First-principles data

DFT (PBEsol) run on scandium aluminum oxide Sc3AlO in Cmmm finished: Debye temperature from elastic constants = 563.4 K
hybrid DFT (HSE06) run on lithium niobium oxide Li3NbO4 in I-42m finished: Debye temperature from elastic constants = 482.0 K
DFT (r2SCAN) run on K2PdF3Br in Amm2 finished: Debye temperature from elastic constants = 208.6 K
MACE-MPA-0 (machine-learned potential) run on CdHg2ZnS4 in Cm finished: Debye temperature from elastic constants = 198.4 K
SevenNet-0 (machine-learned potential) run on Ag2AsBiO6 in C2 finished: Debye temperature from elastic constants = 201.6 K
DFT (PBEsol) run on lithium aluminum niobium oxide LiAl2NbO6 in R3 finished: Debye temperature from elastic constants = 687.1 K
PET-OMat-S (machine-learned potential) run on intermetallic YCoIn2 in Cmcm finished: Debye temperature from elastic constants = 230.1 K
DFT (PBEsol) run on Ge3C in P63mc finished: Debye temperature from elastic constants = 379.8 K
PET-OMat-S (machine-learned potential) run on FeCo3Ni2Zn2N2 in Fmmm finished: Debye temperature from elastic constants = 486.2 K
DFT (PBEsol) run on InGa4N2As3 in R3m finished: Debye temperature from elastic constants = 327.5 K
DFT (PBEsol) run on strontium zirconium tin oxide Sr2ZrSnO6 in C2/m finished: Debye temperature from elastic constants = 507.6 K
DFT (r2SCAN) run on platinum palladium silicide Pt3PdSi2 in C222 finished: Debye temperature from elastic constants = 300.4 K
DFT (PBEsol) run on Tl2Ga2S2TeSe in Pm finished: Debye temperature from elastic constants = 187.1 K
DFT (PBEsol) run on cesium rubidium thallium fluoride Cs2RbTlF4 in P2/m finished: Debye temperature from elastic constants = 170.8 K
DFT (PBEsol) run on Mg2CdZnTe4 in I-4 finished: Debye temperature from elastic constants = 182.7 K
DFT (PBEsol) run on SnPbMg2SeTe3 in Pm finished: Debye temperature from elastic constants = 150.7 K, hole effective mass m_h* harmonically averaged over directions = 0.554 m_e
DFT (r2SCAN) run on strontium molybdenum oxide SrMoO4 in Cmcm finished: Debye temperature from elastic constants = 286.1 K [expt.: SrMoO4 (scheelite, I41/a): Debye temperature 252 K (from elastic constants)]
DFT (PBEsol) run on intermetallic Nb2IrRh in P4/mmm finished: Debye temperature from elastic constants = 373.9 K
SOGGA run on Ag2PRbS4 in I-42m finished: Debye temperature from elastic constants = 211.7 K
DFT (PBEsol) run on chromium molybdenum osmium silicide CrMo2Os6Si3 in Immm finished: Debye temperature from elastic constants = 317.7 K
DFT (PBEsol) run on intermetallic Nb5Ga in P2/m (remark: doubtful: it relaxed to a cell whose proportions differ from the given one's by over 8%) finished: Debye temperature from elastic constants = 331.3 K
DFT (PBEsol) run on aluminum indium nitride AlIn5N6 in R3 finished: Debye temperature from elastic constants = 420.0 K
DFT (PBEsol) run on Hg2S3Se2TeZn4 in C2 finished: Debye temperature from elastic constants = 227.0 K, hole effective mass m_h* harmonically averaged over directions = 0.147 m_e
SevenNet-0 (machine-learned potential) run on B6N5P in Pmm2 finished: Debye temperature from elastic constants = 1229 K
DFT (PBEsol) run on chromium germanide CrGe2 in I4/mmm finished: Debye temperature from elastic constants = 547.0 K
SOGGA run on RaBaSe2 in R-3m finished: Debye temperature from elastic constants = 189.6 K
DFT (PBEsol) run on ordered Mg0.25Cd0.5Zn0.25S in R3m finished: Debye temperature from elastic constants = 262.1 K
DFT (PBEsol) run on yttrium titanium nitride YTiN2 in R-3m finished: Debye temperature from elastic constants = 753.1 K
PET-MAD-S 1.6 (machine-learned potential) run on Al4AsNP2 in Pm finished: Debye temperature from elastic constants = 537.9 K
DFT (PBEsol) run on BiInO6Sb2 in Pc finished: Debye temperature from elastic constants = 208.8 K
HISS run on NP3Sc4 in Pm-3m finished: Debye temperature from elastic constants = 645.1 K
DFT (r2SCAN) run on intermetallic MoAl in P4/nmm finished: Debye temperature from elastic constants = 537.5 K